Simulation summary

- B31 NiSi, (110) slab, 8.4 Å thick film: r²SCAN+rVV10 specific surface energy 2.4 J m-2
- bct In, (101) slab, 8.1 Å thick film: GGA-PBEsol specific surface energy 0.4 J m-2 [measured: In (I4/mmm): mean surface energy 0.674 J/m² (high temperature, near melting point)]
- α-Ga2O3 (R-3c), (0001) surface, 6.7 Å film: SevenNet-0 (machine-learned potential) specific surface energy 0.8 J m-2
- TlAlPAs (No. 156), (11-20) slab, 8.2 Å thick film: GGA-PBE (remark: doubtful: it includes the strain energy of another functional's geometry) specific surface energy 0.4 J m-2
- TaSiC2 (No. 156), (11-20) slab, 8.0 Å thick film: PET-OMat-S (machine-learned potential) specific surface energy 1.8 J m-2
- HfTiN2 (No. 129), (100) slab, 4.7 Å thick film: GGA-PBE specific surface energy 2.7 J m-2
- PtPd2Bi3 (No. 167), (11-20) slab, 3.7 Å thick film: GGA-PBEsol specific surface energy 0.7 J m-2
- rock-salt SnSe, (001) slab, 9.0 Å thick film: RPBE specific surface energy 0.2 J m-2
- ZnSiAsSb (No. 160), (11-20) slab, 4.1 Å thick film: GGA-PBEsol specific surface energy 0.5 J m-2
- WGeSi (I4mm), (110) surface, 13.9 Å film: optB86b-vdW (remark: doubtful: it includes the strain energy of another functional's geometry) specific surface energy 2.3 J m-2
- hcp Ag (No. 194), (0001) slab, 11.7 Å thick film: MACE-MPA-0 (machine-learned potential) specific surface energy 0.7 J m-2 [measured: Ag (Fm-3m): mean surface energy 1.13 J/m²]
- ZnSiO3 (C2/m), (100) surface, 11.8 Å film: LDA (remark: doubtful: it includes the strain energy of another functional's geometry) specific surface energy 2.2 J m-2
- ZrSiSe (No. 129), (100) slab, 12.6 Å thick film: MACE-MPA-0+D3(BJ) (machine-learned potential) specific surface energy 1.9 J m-2
- γ′-Cu3Al, (100) slab, 8.5 Å thick film: r²SCAN (remark: doubtful: it includes the strain energy of another functional's geometry) specific surface energy 1.5 J m-2
- CdZnS2 (No. 156), (11-20) slab, 5.9 Å thick film: PET-MAD-S 1.6+D3(BJ) (machine-learned potential) specific surface energy 0.6 J m-2
- chalcostibite CuSbS2, (100) slab, 9.0 Å thick film: LDA+U (remark: doubtful: it includes the strain energy of another functional's geometry) specific surface energy 0.6 J m-2
- NiCuAl2 (P4/mmm), (110) surface, 6.1 Å film: GGA-PBE (remark: doubtful: it includes the strain energy of another functional's geometry) specific surface energy 1.3 J m-2
- InGaN2 (No. 156), (11-20) slab, 6.8 Å thick film: PET-OMAD-S+D3(BJ) (machine-learned potential) specific surface energy 1.7 J m-2
- Co2NiSi6 (Immm), (100) surface, 7.5 Å film: PET-MAD-S 1.6 (machine-learned potential) specific surface energy 1.7 J m-2
- HfFeSi (No. 62), (010) slab, 3.9 Å thick film: GGA-PBEsol (remark: doubtful) specific surface energy 2.7 J m-2
- wurtzite BeO, (10-10) slab, 4.7 Å thick film: GGA-PBEsol specific surface energy 1.2 J m-2
- TiVC2 (R-3m), (11-20) surface, 6.0 Å film: GGA-PBE specific surface energy 3.2 J m-2
- SrPtAs (P63/mmc), (11-20) surface, 4.3 Å film: PET-OMat-S (machine-learned potential) specific surface energy 0.6 J m-2
- NbTaMo2 (No. 225), (110) slab, 6.8 Å thick film: GGA-PBE specific surface energy 2.7 J m-2
- GaAlN2 (R-3m), (11-20) surface, 5.9 Å film: LDA (remark: doubtful: it includes the strain energy of another functional's geometry) specific surface energy 2.5 J m-2
- InAlBi2 (R-3m), (11-20) surface, 6.4 Å film: rev-vdW-DF2 (remark: doubtful: it includes the strain energy of another functional's geometry) specific surface energy 0.6 J m-2
- TaP (No. 109), (110) slab, 5.9 Å thick film: PET-OMAD-S (machine-learned potential) specific surface energy 2.6 J m-2
- Ti2CN (No. 123), (110) slab, 4.2 Å thick film: GGA-PBE (remark: doubtful: it includes the strain energy of another functional's geometry) specific surface energy 1.5 J m-2
- Cd3SSeTe (No. 44), (100) slab, 6.6 Å thick film: GGA-PBEsol (remark: doubtful: it includes the strain energy of another functional's geometry) specific surface energy 0.3 J m-2
- L12 Ni3Fe (Pm-3m), (111) surface, 8.1 Å film: CHGNet 0.3.0 (machine-learned potential) specific surface energy 1.3 J m-2
- YNbO4 (No. 13), (001) slab, 10.5 Å thick film: GGA-PBEsol (remark: doubtful: the cells may differ in a second way, such as a distortion that only some of them made, so their differences needn't come from the stated change) specific surface energy 1.0 J m-2
- TiNbAlC (P-6m2), (11-20) surface, 4.6 Å film: GGA-PBE (remark: doubtful: it includes the strain energy of another functional's geometry) specific surface energy 2.5 J m-2